Within SCAN, GeO2 [I41/amd] is found to have a formation energy per atom of -1.79 eV atom⁻¹. In the lab, GeO2 (amorphous) shows a formation enthalpy of -128.3 kcal/mol (298 K, glass).